Computed values

conversion of surface-bound SiIOC(CH3)(CHC(CH3)(O)) to surface-bound SiOC(CH3)(CHC(CH3)(O)) plus one I adatom on the silicon-terminated (011) face of PtSi (b the shortest axis, c the longest) by harmonic transition-state theory on RPBE//rev-vdW-DF2 → log10 of the forward rate coefficient in s⁻¹ at 200 °C 8.2, log10 of the forward rate coefficient in s⁻¹ at 300 °C 8.9, log10 of the forward rate coefficient in s⁻¹ at 400 °C 9.5, lg(k_rev/s⁻¹) at 300 °C, site-normalised, unit coverages 7.9
monoclinic hafnium oxide, hafnium-site indium, defects of charge -1 at 1×10²⁰ cm⁻³, no scattering by free electrons or holes, mean over crystal directions by r2SCAN + T-matrix and Boltzmann transport (remark: this method missed its lab check on dopants that give free carriers; the defect's scattering is probably a little low; the host's anharmonic force constants fit less well than usual) → phonon thermal conductivity degradation (T = 300 K) 4.8 %, increase in inverse thermal conductivity at room temperature 3.8 m K/kW